{"compound": "gas-phase adduct of Ru(CH2CHCHCH2)(CO)2 with Si2H6 preceding oxidative addition to form Ru(CH2CHCHCH2)(SiH3)2(CO)2", "system": "singlet state", "method": "ωB97M-V//ωB97X-D3(BJ)", "remark": "not checked against measurements", "enthalpy at 298 K relative to the separated reactants [kJ/mol]": -119.9}
{"compound": "hydroxyl-covered MgO(111) bearing 13.1 bridge-bonded OH per nm²", "system": "Cl atom (bonded to Hf; accepting an H bond from O; one of 4 alike) of intact adsorbed HfCl4, at a coverage of 1.09/nm²", "method": "r²SCAN ΔSCF on r²SCAN+rVV10 geometries", "remark": "not checked against measurements", "core-level Cl 2p3/2 binding-energy shift (relative to Cl bonded to Hf in gaseous HfCl4) [eV]": -5.45, "initial-state part of the Cl 2p3/2 shift (relative to Cl bonded to Hf in gaseous HfCl4) [eV]": -4.54, "final-state (screening) part of the Cl 2p3/2 shift (relative to Cl bonded to Hf in gaseous HfCl4) [eV]": -0.91}